Calculated properties

In2TeO6 (P321) by r2SCAN → maximum electromechanical coupling coefficient k_t² 0.1 %, largest d_33 over all crystal orientations 1.1 pC/N, largest e_33 over all crystal orientations 0.16 C m⁻², maximum effective transverse piezoelectric coefficient e31,f 0.30 C m⁻², maximum longitudinal piezoelectric voltage coefficient 11.0 mV m/N, maximum energy harvesting figure of merit e31,f²/ε 0.9 GPa
Mg4MnSe5 (No. 82) by r²SCAN+rVV10, with HSE06's ε∞ → maximum electromechanical coupling coefficient k_t² 1.3 %, maximum longitudinal piezoelectric voltage coefficient 84.8 mV m/N, maximum energy harvesting figure of merit e31,f²/ε 0.9 GPa, maximum thickness-shear electromechanical coupling coefficient k² 3.3 %
La3FeO6 (No. 36) by r²SCAN+U, with HSE06's ε∞ → maximum electromechanical coupling coefficient k_t² 0.0 %, maximum longitudinal piezoelectric voltage coefficient 11.0 mV m/N, maximum energy harvesting figure of merit e31,f²/ε 0.7 GPa, maximum thickness-shear electromechanical coupling coefficient k² 0.5 %
Mg2GaSbO6 (No. 146) by r2SCAN → maximum electromechanical coupling coefficient k_t² 0.2 %, largest d_33 over all crystal orientations 1.3 pC/N, largest e_33 over all crystal orientations 0.25 C m⁻², maximum effective transverse piezoelectric coefficient e31,f 0.20 C m⁻², maximum longitudinal piezoelectric voltage coefficient 14.9 mV m/N, maximum energy harvesting figure of merit e31,f²/ε 0.4 GPa
zinc-blende ZnSe (F-43m) by r2SCAN → maximum electromechanical coupling coefficient k_t² 0.0 %, largest d_33 over all crystal orientations 0.1 pC/N, largest e_33 over all crystal orientations 0.00 C m⁻², maximum effective transverse piezoelectric coefficient e31,f 0.00 C m⁻², maximum longitudinal piezoelectric voltage coefficient 0.6 mV m/N, maximum energy harvesting figure of merit e31,f²/ε 0.0 GPa
AgMgGaSe3 (No. 8) by r²SCAN+rVV10 → maximum electromechanical coupling coefficient k_t² 0.8 %, largest d_33 over all crystal orientations 5.0 pC/N, largest e_33 over all crystal orientations 0.23 C m⁻², maximum effective transverse piezoelectric coefficient e31,f 0.26 C m⁻², maximum longitudinal piezoelectric voltage coefficient 65.8 mV m/N, maximum energy harvesting figure of merit e31,f²/ε 0.9 GPa
MgCd2Se2S (No. 36) by r2SCAN → maximum electromechanical coupling coefficient k_t² 2.0 %, largest d_33 over all crystal orientations 7.9 pC/N, largest e_33 over all crystal orientations 0.37 C m⁻², maximum effective transverse piezoelectric coefficient e31,f 0.34 C m⁻², maximum longitudinal piezoelectric voltage coefficient 94.9 mV m/N, maximum energy harvesting figure of merit e31,f²/ε 1.4 GPa
Na6Ni3MnSb2O12 (No. 3) by r²SCAN+U, with HSE06's ε∞ → maximum electromechanical coupling coefficient k_t² 0.0 %, maximum longitudinal piezoelectric voltage coefficient 6.5 mV m/N, maximum energy harvesting figure of merit e31,f²/ε 0.1 GPa, maximum thickness-shear electromechanical coupling coefficient k² 0.1 %